Computed values

Q: What does DFT-HSE06 give for ordered Sr0.5Ca0.5F2 (space group #36) (remark: with a line 80% as strong at 296 cm⁻¹)?
A: The wavenumber of the most intense infrared band (HSE06) is 238 cm-1.